| Crystal | Symmetry | Method | Result |
|---|---|---|---|
| Li3Ni3O3F5 | Cm | r2SCAN+U | hole effective mass at 5° from the a axis 1.3 mₑ; b-axis hole mass m_h,b 2.7 mₑ; hole eff. mass (5° from ab-plane normal) 15 mₑ |
| K3LiRhO4 | C2/c | r²SCAN | formation energy from the elements -1.46 eV/atom |
| Na3NpZr2S6 | C2/m | r²SCAN | Np 6d orbital occupancy per atom 2.3; Np 5f orbital occupancy per atom 4.1; centroid of the occupied Np 5f PDOS (E_F = 0) -1.48 eV; Zr 4d orbital occupancy per atom 2.8; S 3p orbital occupancy per atom 4.8; centroid of the occupied S 3p PDOS (E_F = 0) -4.39 eV |
| Zr8C4ON3 | R-3m | r²SCAN | volume 12.6 Å³/atom |